Simulation summary

Calculations on Co (Pm-3n) with HSE06 (remark: doubtful: the run may have ended in a false, metastable or unconverged electronic or spin state) yield a net magnetic moment μ of 2.0 Bohr magnetons per atom. In experiments on Co (close-packed), the saturation moment per atom is 1.7 μB.